DFT results

AsGaInP in Pmm2, neutral vacant As site, 32-atom cell; LDA (remark: doubtful: the moment doesn't fit the electron count, so bands are partly filled on this k-mesh); computed widest gap near the Fermi level: 0.321 eV; computed gap between filled and empty levels: 0.000 eV
Ge2NiPd(010) surface in Pmc21, 17.8 Å film; GGA-PBE; work function: 4.26 eV
Co2ScSi2 in I4/mmm, Pt atom occupying a Co lattice site, 1 in 10; GGA-PBEsol; substitution energy: -0.32 eV
GePt2Si(010) surface in Pmc21, 18.3 Å film; GGA-PBE; mean distance to the nearest neighbour: 2.430 Å; distance between the film's outermost nuclei: 16.82 Å; shortest distance between two atoms: 2.343 Å
CdCl2-type Cl2Co, freestanding sheet, 1 layer; PBEsol0; ionization potential: 8.65 eV
wurtzite AlP(10-10) surface, 6.7 Å film; r²SCAN+D3(BJ); computed band gap: 2.19 eV [observed: bulk AlP (phase not stated): band gap 2.45 eV (approximate)]
CdGe2Li2Sn in R3m, neutral vacant Li site (10-fold site), 24-atom cell, from the pure elements; GGA-PBE (remark: doubtful: it includes the strain energy of another functional's geometry); formation energy: 0.95 eV
AlN2W(11-20) surface in P3m1, 4.5 Å film; AM05; work function: 3.27 eV
N4Nb2TaTi in P3m1, Sb atom occupying a Ta lattice site, 1 in 4; r²SCAN+SOC (remark: doubtful: it includes the strain energy of another functional's geometry); substitution energy: 6.72 eV
GaSb3Se4Te2 in Cm; r²SCAN+D3(BJ); formation energy: -0.26 eV per atom
CuO2Sn in P4mm; rev-vdW-DF2; density of states within about 0.2 eV of the Fermi level: 0.356 states/eV per atom
MgS2SeZn2(11-20) surface in P3m1, 5.9 Å film; PW91; computed smallest direct gap: 2.742 eV
Cl4MnNa2 in Pbam, neutral vacant Na site, 28-atom cell, from the pure elements; PET-OMat-S (machine-learned potential); formation energy: 3.12 eV
otavite (CdCO3) in R-3c, B substituting for C, 25% B; LDA; computed widest gap near the Fermi level: 2.569 eV; computed gap between filled and empty levels: 0.000 eV
zircon-type BiO4V(110) surface, 5.2 Å film; GGA-PBEsol; ionization potential: 7.75 eV
MgCdZn4O6 in P2/m, neutral O vacancy (site 3 of 4), 24-atom cell; PBE0@PBE; computed widest gap near the Fermi level: 1.674 eV; computed gap between filled and empty levels: 1.674 eV
Ge2Sc2SeTe4 in Cm, (010) surface, 11.5 Å film; r²SCAN; mean distance to the nearest neighbour: 2.711 Å; distance between the film's outermost nuclei: 9.569 Å; shortest distance between two atoms: 2.554 Å
AgTi2(110) surface in I4/mmm, 4.0 Å film; LDA (VWN) (remark: doubtful: it includes the strain energy of another functional's geometry); surface energy: 2.02 J/m²
GaNbO4 in I-4m2; GGA-PBEsol; lattice constant a: 3.812 Å; lattice constant c: 10.04 Å; density: 5.159 g/cm³; mean distance to the nearest neighbour: 1.963 Å; mean distance from Nb to its 6 nearest neighbours: 1.972 Å
PtSe3TeTi, As atom occupying a Te lattice site in a sheet, 1 in 6; GGA-PBE; density of states within about 0.4 eV of the Fermi level: 0.216 states/eV per atom
CSi3 in C2/m; GFN1-xTB (tight binding); density of states within about 0.4 eV of the Fermi level: 0.327 states/eV per atom
In3Ga2AlN6 in Cm; GFN1-xTB (tight binding); bulk modulus: 87 GPa
CSnZr2 MAX phase, Ge atom occupying a Sn lattice site, 12.5% Ge; r²SCAN; density of states within about 0.4 eV of the Fermi level: 0.340 states/eV per atom
Cd3Se2Te2Zn in Cm; HSE06@PBE; computed band gap: 1.10 eV
K2OS3Y2 in Pm; MACE-MPA-0 (machine-learned potential); formation energy: -2.09 eV per atom
Al4N6ScY in Pm; GGA-PBE; formation energy: -1.21 eV per atom
MgZn2Se3 in P3m1, (11-20) surface, 4.1 Å film; r²SCAN; surface energy: 0.37 J/m²
CoNiAl2 in P4/mmm, (110) surface, 8.0 Å film; MEAM (force field); surface energy: 1.50 J/m²
R8 Ge(11-20) surface, 12.5 Å film, hydrogen-capped; GGA-PBEsol (remark: doubtful: it includes the strain energy of another functional's geometry); surface energy relative to the bulk and H2 molecules: 0.285 J/m²
2H-GaS, freestanding sheet, 2 layers; HSE06@PBE; electron affinity: 3.67 eV
Ge3NiPt3Si in Pm, Pd atom occupying a Pt lattice site (next to 4 Ge, 4 Pt and 2 Si), 16.7% Pd; GGA-PBE; density of states within about 0.4 eV of the Fermi level: 0.319 states/eV per atom
CGe5Si2(11-20) surface in P3m1, 3.8 Å film; LDA; mean distance to the nearest neighbour: 2.144 Å; distance between the film's outermost nuclei: 2.715 Å; shortest distance between two atoms: 1.785 Å